r²SCAN predicts that Au substituting for Zn (AuZn) in Rh4NiZnIn2 (space group P4/mmm) (1 out of 4) has a near-Fermi-level density of states (DOS, window half-width ≈ 0.4 eV) of 0.538 states/eV per atom, a spin polarization ratio near the Fermi energy of -44.86 %, a total spin moment per cell of 9.274 Bohr magnetons and a highest spin magnetic moment among all atomic sites of 1.158 Bohr magnetons. LDA gives Sr3PdAl3Ge2 (space group P-62m) a near-Fermi-level density of states (DOS, window half-width ≈ 0.4 eV) of 0.414 states/eV per atom. HSE06 gives Mn substituting for Cr (MnCr) in HfWCr4 (space group F-43m) (1 out of 16) a near-Fermi-level density of states (DOS, window half-width ≈ 0.4 eV) of 0.651 states/eV per atom. GGA-PBEsol predicts that Ca2MgAg4Al3 (space group P-4m2) has a near-Fermi-level density of states (DOS, window half-width ≈ 0.4 eV) of 0.485 states/eV per atom. LDA gives Y5Ag (space group P4/mmm) a near-Fermi-level density of states (DOS, window half-width ≈ 0.4 eV) of 1.344 states/eV per atom. HISS predicts that GdSnO (space group P4/nmm) (remark: doubtful) has a near-Fermi-level density of states (DOS, window half-width ≈ 0.4 eV) of 0.170 states/eV per atom. r²SCAN predicts that YRu4P2 (space group P42/mnm) has a near-Fermi-level density of states (DOS, window half-width ≈ 0.4 eV) of 0.718 states/eV per atom. GGA-PBEsol predicts that a neutral In-on-Sc antisite defect (InSc) (site 2 of 2) in MgSc4In3 (space group Pmma) (supercell size: 32 atoms) has a near-Fermi-level density of states (DOS, window half-width ≈ 0.4 eV) of 0.819 states/eV per atom.